{"compound": "ZrV3S6", "space_group": "P6322", "method": "r²SCAN", "4d-projected local density of states at the Fermi level per eV per zirconium atom": 0.89, "3d-projected local density of states at the Fermi level per eV per vanadium atom": 0.79, "3p-projected local density of states at the Fermi level per eV per sulfur atom": 0.079}
{"compound": "Mn2Ni5Zn2", "space_group": "C2/m", "method": "r²SCAN", "3d-projected local density of states at the Fermi level per eV per manganese atom": 0.24, "3d-projected local density of states at the Fermi level per eV per nickel atom": 0.44, "3d-projected local density of states at the Fermi level per eV per zinc atom": 0.007}
{"compound": "Al2Cu3PdZr2", "space_group": "#156", "method": "r²SCAN", "4d-projected local density of states at the Fermi level per eV per zirconium atom": 0.67, "4d-projected local density of states at the Fermi level per eV per palladium atom": 0.14, "3d-projected local density of states at the Fermi level per eV per copper atom": 0.095, "3p-projected local density of states at the Fermi level per eV per aluminum atom": 0.27}
{"compound": "rocksalt HgPo", "method": "r²SCAN+rVV10", "5d-projected local density of states at the Fermi level per eV per mercury atom": 0.064, "6p-projected local density of states at the Fermi level per eV per polonium atom": 0.96}
{"compound": "In2IrRh", "space_group": "#225", "method": "r²SCAN", "4d-projected local density of states at the Fermi level per eV per rhodium atom": 1.02, "5d-projected local density of states at the Fermi level per eV per iridium atom": 0.68, "5s-projected local density of states at the Fermi level per eV per indium atom": 0.025, "5p-projected local density of states at the Fermi level per eV per indium atom": 0.18}
{"compound": "Ni2CeB2C", "space_group": "#139", "method": "r²SCAN", "5d-projected local density of states at the Fermi level per eV per cerium atom": 0.59, "4f-projected local density of states at the Fermi level per eV per cerium atom": 1.43, "3d-projected local density of states at the Fermi level per eV per nickel atom": 0.61, "2p-projected local density of states at the Fermi level per eV per boron atom": 0.23, "2p-projected local density of states at the Fermi level per eV per carbon atom": 0.086}
{"compound": "Bi4AuPt3Sr2", "space_group": "#115", "method": "r²SCAN+rVV10", "4d-projected local density of states at the Fermi level per eV per strontium atom": 0.27, "5d-projected local density of states at the Fermi level per eV per platinum atom": 0.26, "5d-projected local density of states at the Fermi level per eV per gold atom": 0.090, "6s-projected local density of states at the Fermi level per eV per bismuth atom": 0.052, "6p-projected local density of states at the Fermi level per eV per bismuth atom": 0.40}
{"compound": "Cu2Li3Ge2", "space_group": "#166", "method": "r²SCAN", "3d-projected local density of states at the Fermi level per eV per copper atom": 0.12, "4s-projected local density of states at the Fermi level per eV per germanium atom": 0.032, "4p-projected local density of states at the Fermi level per eV per germanium atom": 0.55}
{"compound": "Bi2Eu", "space_group": "#63", "method": "r²SCAN+rVV10", "5d-projected local density of states at the Fermi level per eV per europium atom": 0.23, "4f-projected local density of states at the Fermi level per eV per europium atom": 0.52, "6s-projected local density of states at the Fermi level per eV per bismuth atom": 0.022, "6p-projected local density of states at the Fermi level per eV per bismuth atom": 0.30}
{"compound": "RuNi2S4", "space_group": "#74", "method": "r²SCAN", "3d-projected local density of states at the Fermi level per eV per nickel atom": 0.59, "4d-projected local density of states at the Fermi level per eV per ruthenium atom": 0.75, "3p-projected local density of states at the Fermi level per eV per sulfur atom": 0.39}
{"compound": "Ti5Si2Sb", "space_group": "#140", "method": "r²SCAN", "3d-projected local density of states at the Fermi level per eV per titanium atom": 1.19, "3p-projected local density of states at the Fermi level per eV per silicon atom": 0.083, "5s-projected local density of states at the Fermi level per eV per antimony atom": 0.012, "5p-projected local density of states at the Fermi level per eV per antimony atom": 0.056}
{"compound": "GaBa2GeTe5", "space_group": "#36", "method": "r²SCAN+rVV10", "5p-projected local density of states at the Fermi level per eV per tellurium atom": 0.47}